Simulation summary

Q: What does r²SCAN, from the optical spectrum give for LiInSb in F-43m?
A: The plasma frequency ωp of the free electrons is 6.97 eV.

Task: estimate the Boltzmann transport in two models of scattering (r²SCAN's bands fitted to HSE06's, with spin-orbit coupling) result for SrCuSb in P63/mmc (temperature: 600, bands: hse06, doping: 20).
Answer: two-signed Seebeck coefficient at 600 K 0 uV/K

Q: What does r²SCAN+rVV10 give for NiBi6Br in C2/m (no spin)?
A: The calculated electronic band gap is 0.0 eV.

Q: What does HSE give for CsClF2 in P63/mmc?
A: The V/N is 31 Å³ per atom.

Task: estimate the r²SCAN result for ZnLiNaBr4 in Pc, no. 7.
Answer: ion-clamped dielectric constant 2.77

Task: estimate the r²SCAN+rVV10 result for InYS2 in R-3m, no. 166.
Answer: calculated density 4.39 g/cm3, energy relative to competing phases 65 meV per atom and cohesive energy of the solid 4.91 eV atom⁻¹

Q: What does r²SCAN give for half-Heusler NiTiGe in F-43m, no. 216?
A: The calculated electronic band gap is 0.8 eV.

Q: What does r²SCAN+rVV10 give for tungsten hexaiodide (WI6) in R-3, no. 148?
A: The V/N is 36 Å³ per atom.

Task: estimate the GGA-PBEsol result for Y2PdAl in Fm-3m.
Answer: E_form -0.6 eV atom⁻¹

Q: What does HSE give for caesium lithium tungstate (CsLiWO4) in P63, no. 173?
A: The calculated electronic band gap is 6.2 eV.

Q: What does r²SCAN+rVV10 give for Ag3SBr4Cl in Cm, no. 8 (nonmagnetic calculation)?
A: The E_form is -0.3 eV atom⁻¹.

Q: What does r²SCAN give for Te2ICl in C2/m, no. 12?
A: The me* is 0.30 m_0.

Experimentally, SeO2 (selenolite, tetragonal, P42/mbc) has a density of 4.161 g/cm³ (299 K, X-ray diffraction).
Task: estimate the r²SCAN result for selenium(IV) oxide (SeO2) in Pmc21, no. 26.
Answer: calculated density 3.72 g/cm3, energy relative to competing phases 42 meV per atom and cohesive energy of the solid 3.40 eV atom⁻¹

Task: estimate the r²SCAN+rVV10 result for AgHgGaSe3 in C2221.
Answer: largest principal effective mass of holes 1.99 m_0, energy separation to the next band at the valence band maximum 0.22 eV, smallest splitting between the lowest and next conduction bands near the conduction band minimum 0.97 eV and minimum splitting between the top two valence bands near the VBM 0.05 eV

Task: estimate the LDA against the same mixture result for SnCuMg in F-43m, no. 216 (compare: mixture).
Answer: LDA energy relative to the mixture of competing phases -51 meV per atom

Task: estimate the r²SCAN result for TaKSiO5 in Pna21, no. 33.
Answer: calculated electronic band gap 4.6 eV